Simulation summary

Task: estimate the hybrid DFT (HSE06) result for a F$_\text{O}$-N$_\text{O}$ pair in rutile tin dioxide (charge +1, spin 1/2, about C2v symmetry, nucleus: N with 3 Sn at 2.09 to 2.15 Å, part of the defect and with the most spin).
Answer: smallest-magnitude principal value of the ¹⁴N hyperfine tensor -9.18 MHz, principal component of A(¹⁴N) with the second-largest magnitude -9.52 MHz, largest-magnitude principal value of the ¹⁴N hyperfine tensor 116 MHz and core-polarization correction to the ¹⁴N Fermi-contact hyperfine coupling -43.4 MHz

Q: What does hybrid DFT (HSE06) give for a Ta$_\text{Hf}$-V$_\text{Zr}$ pair in HZO (space group Pc, #7) (an ordered alloy, in its lowest form at each charge) (remark: not checked against measurements)?
A: The relaxation volume (charge state -3, electron reservoir at the VBM) is 6.2 Å³, the relaxation volume for q = -3, E$_{F}$ at the CBM is 1.0 Å³, the strain derivative of the defect formation energy, dE_f/dε, for biaxial tension in the (001) plane, q = -3, E$_{F}$ at the VBM is -62 meV/% and the dE_f/dε (uniaxial stress ∥ [100], tensile ε > 0, q = -3, E$_{F}$ = E$_{VBM}$) is 47 meV/%.

Task: estimate the r2SCAN+rVV10//rev-vdW-DF2 result for Al(CH3)3 adsorbed on Mo(321) precovered with 7.2 Cl per nm² (1.11 nm² cell) (remark: the same calculation in rev-vdW-DF2 missed its lab check on clean surfaces; an adsorbed state may be short-lived).
Answer: E$_{ads}$ (negative if bound) -0.92 eV and E$_{ads}$ − E$_{ads}$(clean surface), positive if weaker 1.92 eV

Q: What does DFT (PBEsol) give for Pca2₁ ZrO$_{2}$ with 12.5% Ce on the cation sites (clamped to the polar phase's (001) plane at -2% biaxial strain, in its own lowest orientation, one quasi-random Zr28Ce4O64 cell) (remark: not checked against measurements)?
A: The energy relative to the polar o-phase (Pca2_1) film is -23.0 meV per formula unit.

Task: estimate the rev-vdW-DF2 result for the band of the twist of CH2 bonded to C and O (mixed with the rock of CH3 bonded to C; one mode per cell) at the reacting site after the step O-H* + SiMe3(OEt) → O-SiMe2(OEt)* + CH4 on α-cristobalite SiO2(101) with 4.9 single silanols per nm² (1.6 nm² cell) (remark: such values missed their lab check in r2SCAN+rVV10; the product may have lower forms).
Answer: wave number (harmonic) 1270 cm-1

Q: What does LAK on r2SCAN geometries give for a Ga atom (bonded to 5 O; 3.54 Å from the defect) at interstitial H (charge -1; as H on metal; nearest metals Zn at 1.7 Å, Ga at 1.7 Å, Ga at 2.8 Å, Ga at 3.0 Å and Ga at 3.4 Å) in amorphous Ga-Zn oxide (Ga:Zn = 2:1) (remark: such values missed their lab check; a learned potential made the glass; usually not the lowest form at this charge)?
A: The ⁷¹Ga NMR quadrupolar coupling parameter C_Q is -20.2 MHz.

Task: estimate the DFT (PBEsol) result for the band of the bend of CH bonded to two C (mixed with the skeletal bend at C bonded to two C and Si; the 8th highest in wavenumber of 9 such; one mode per cell) at the reacting site after the step N-H* + SiPh(OMe)3 → N-SiPh(OMe)2* + MeOH on (0001)-oriented β-Si$_{3}$N$_{4}$ with 6.0 NH$_{2}$ and 6.0 NH surface species per nm² (1.5 nm² cell) (remark: not checked against measurements; the product may have lower forms).
Answer: IR intensity per cell with the field normal to the surface 7.3 km/mol

Q: What does hybrid DFT (HSE06) give for a La$_\text{Ca}$-La$_\text{Ca}$ pair in cubic calcium fluoride (in its lowest form at each charge) (remark: not checked against measurements)?
A: The relaxation volume (charge state +1, electron reservoir at the VBM) is 21.0 Å³ and the relaxation volume for q = +1, E$_{F}$ at the CBM is 33.2 Å³.

Task: estimate the HSE06+D3(BJ)//r2SCAN+rVV10 result for an individual Co adatom on the (2×1) reconstruction of Si(100) with all dimer atoms singly Cl-terminated (including any reaction with the surface) (remark: the same calculation in r2SCAN+rVV10 missed its lab check; an atom lies within the surface; it reacts with the surface, and a lower structure may well be missing).
Answer: energy required to remove the adatom from the surface to vacuum as a free atom 2.46 eV

Task: estimate the HSE06 on r2SCAN+rVV10 geometries result for an antiparallel bilayer of CdI2-type CaBr2 in AbC AcB stacking (sites lettered from the bottom, anions in capitals) (remark: not checked against measurements).
Answer: VBM relative to the vacuum level above (at 0.20 of the way from Γ to K) -8.292 eV, wavefunction weight on layer 1 from the bottom at the valence band edge E$_{v}$ 46 %, wavefunction weight on layer 2 from the bottom at the valence band edge E$_{v}$ 54 %, E$_{CBM}$(M) − E$_{vac}$ (top side) -2.167 eV, proportion of the conduction-band-edge state localised in layer 1 from the bottom 68 % and proportion of the conduction-band-edge state localised in layer 2 from the bottom 32 %

Q: What does r2SCAN+rVV10 give for polar orthorhombic (Pca21) Hf$_{0.5}$Zr$_{0.5}$O$_{2}$ with Zn on 3.12% of the cation sites and compensating vacancies on 1.56% of the O sites (clamped to the polar phase's (111) plane at -2% biaxial strain, in its own lowest orientation, one quasi-random Zr16Hf15ZnO63 cell) (remark: not checked against measurements)?
A: The short lattice constant of the pseudocubic cell is 5.010 angstrom, the length of the middle pseudocubic axis is 5.043 angstrom and the largest pseudocubic lattice parameter is 5.201 angstrom.

Q: What does hybrid DFT (HSE06) give for a P$_\text{Ge}$-Sb$_\text{Ge}$ pair in germanium (net spin 1 μB at charge +1 and 0 μB at charge 0) (remark: one charge is never the lowest (negative U); it has rearranged away from the named sites; the pair isn't bound at some charges; from an extrapolated curve; such values missed their lab check)?
A: The E$_{rel}$ (q = +1, from the q = 0 geometry) is 0.74 eV and the E$_{rel}$ (q = 0, from the q = +1 geometry) is 0.51 eV.

Q: What does hybrid DFT (HSE06) give for a vacancy of Se next to a vacancy of Se in zinc-blende ZnSe (space group F-43m) (in its lowest form at each charge) (remark: not checked against measurements)?
A: The lowest principal value of the elastic dipole tensor for q = +2, E$_{F}$ = E$_{VBM}$ (positive = expansive) is -1.1 eV, the middle principal elastic dipole moment at charge +2, Fermi level at VBM (sign convention: positive expands the crystal) is 5.4 eV and the highest principal component of the elastic dipole tensor, P$_{max}$ (charge state +2, Fermi level at the valence band maximum, positive for expansion of the host) is 6.4 eV.

Task: estimate the detailed balance with unit sticking on RPBE//rev-vdW-DF2 result for CHCCHCCF$_{2}$ on the Al/Cu-terminated (101) facet of the θ phase of CuAl$_{2}$ (remark: the same calculation in rev-vdW-DF2 missed its lab check on binding energies).
Answer: log10 of the thermal desorption rate constant k$_{des}$ in s⁻¹ at 200 °C 1.4, log10 of the thermal desorption rate constant k$_{des}$ in s⁻¹ at 300 °C 4.7 and log10 of the thermal desorption rate constant k$_{des}$ in s⁻¹ at 400 °C 6.9

Task: estimate the r2SCAN with HSE06 band edges result for Ti$_\text{i}$ in cubic Zn$_{3}$MgSe$_{4}$ (space group P-43m, #215) (an ordered alloy, in the growth that favours it most, with chemical potentials relative to the elements of -0.95 eV for Ti) (remark: a lower state may be missing; not checked against measurements).
Answer: ΔE$_{f}$(q = +2) with the Fermi energy at the VBM -0.78 eV, ΔE$_{f}$(q = +1) with the Fermi energy at the VBM 0.79 eV and formation energy (E$_{F}$ = E$_{g}$/2) 1.86 eV

Task: estimate the DFT (PBEsol) result for Mn_4 cluster on the clean RuAl(110) surface (lowest flat-lying form).
Answer: shortest Mn-Mn distance in the cluster 2.46 angstrom, shortest distance to a surface Ru atom 2.37 angstrom, net Bader charge of the cluster 0.69 e, net spin magnetisation of the cluster by Hirshfeld partitioning 7.6 μ_B and cluster–support adhesion energy, E$_{adh}$ (gas-phase cluster fixed in the adsorbed geometry as reference, positive for binding) 11.98 eV

Q: What does HSE06 on r2SCAN geometries give for an O atom (bonded to 3 In; 3.34 Å from the defect) at an O vacancy holding one H (charge +1; as H on metal; the missing O was bonded to 2 In and 1 Ga; nearest metals Ga at 2.0 Å, In at 2.1 Å, In at 2.2 Å, In at 3.4 Å and In at 3.6 Å) in amorphous ternary oxide containing indium and gallium in a mole ratio of 2 to 1 (remark: such values missed their lab check; a learned potential made the glass; includes a lasting rearrangement of the glass)?
A: The ¹⁷O quadrupole coupling C_Q (eQV_zz/h) is 4.59 MHz.

Q: What does harmonic transition-state theory on optB88-vdW//rev-vdW-DF2 give for the reaction Si(CH3)3(N(C(CH3)(NCH(CH3)2))(CH(CH3)2))* → Si(CH3)2(N(C(CH3)(NCH(CH3)2))(CH(CH3)2))* + CH3* on Co(0001) (remark: the same calculation in rev-vdW-DF2 missed its lab check on barriers)?
A: The base-10 logarithm of the forward reaction rate constant in s⁻¹ at 200 °C is -6.5, the base-10 logarithm of the forward reaction rate constant in s⁻¹ at 300 °C is -3.8, the base-10 logarithm of the forward reaction rate constant in s⁻¹ at 400 °C is -1.9, the common logarithm of the rate constant of the back reaction in s⁻¹ per site, at 300 °C and unit coverages is -8.4 and the log₁₀ of the surface reaction probability per collision from the gas phase at 300 °C is -11.7.

Task: estimate the hybrid DFT (HSE06) result for NO on P's site in free-standing monolayer phosphorene (remark: not checked against measurements).
Answer: formation energy when neutral (from N2 gas, O2 gas and black P) -1.57 eV and ΔH$_{f}$ (q = 0) with the monolayer as the P reservoir and the elements as the other reservoirs -1.56 eV

Q: What does DFT (PBEsol) give for random substitution of tungsten by ruthenium in cubic tungsten (space group Im-3m, #229) (6.0 per 100 lattice sites)?
A: The typical nearest-neighbour Ru–Ru separation is 3.14 angstrom, the typical separation of Ru from its nearest W neighbour is 2.68 angstrom and the typical nearest-neighbour W–W separation is 2.70 angstrom.

Task: estimate the RPBE on r2SCAN geometries result for Cd migration by the vacancy mechanism in TiAl3 (space group I4/mmm) (on Al's site, paired with a vacancy of Al) (remark: the same calculation in r2SCAN missed its lab check; an upper bound).
Answer: diffusion activation energy at constant vacancy concentration 0.69 eV

Task: estimate the r2SCAN+rVV10 result for a free-standing (101) film of 6 cation layers cut from tetragonal (P42/nmc) HfO2 (indexed on a 3.6 × 3.6 × 5.2 Å cell, bare, doped with 2 Sc for Hf and 1 O vacancy per 45 Å² cell, dopants in the outermost cation layer) (remark: not checked against measurements; includes the doped film's leaving its phase).
Answer: mean change on doping in the bond vectors of cation layer 1, counted from the face near the dopants 0.49 angstrom, mean change on doping in the bond vectors of cation layer 2, counted from the face near the dopants 0.48 angstrom, mean change on doping in the bond vectors of cation layer 3, counted from the face near the dopants 0.49 angstrom, mean change on doping in the bond vectors of cation layer 4, counted from the face near the dopants 0.49 angstrom, mean change on doping in the bond vectors of cation layer 5, counted from the face near the dopants 0.50 angstrom and mean change on doping in the bond vectors of cation layer 6, counted from the face near the dopants 0.48 angstrom

Q: What does LC-ωPBE-D3(BJ)/SMD//B3LYP-D4 with no outer waters give for the aqueous conversion of [VO(C2H4NO2)(H2O)3]⁺ (distorted octahedral, doublet, ligand bound by 1 amine N and 1 carboxyl O) to [VO(C2H4NO2)(H2O)2]⁺ (square pyramidal, doublet, ligand bound by 1 amine N and 1 carboxyl O) (balanced by liquid water; ligand, in any protonation state: glycinate) (remark: not checked against measurements)?
A: The standard Gibbs energy difference (products − reactants) at 25 °C is 6.4 kJ mol⁻¹.

Task: estimate the RPBE//r2SCAN+rVV10 result for the removal of one surface atom as TaF(g) on bare TaN(100) in the cubic structure following fluorine adsorption, 2.6 × 10¹⁴ cm⁻² F added (0.77 nm² cell) (remark: not checked against measurements; an upper bound; r2SCAN+rVV10's magnetism here may be an artefact; the starting surface has a lower form).
Answer: E$_{removal}$ (easiest site found, any ligands from the surface) 6.93 eV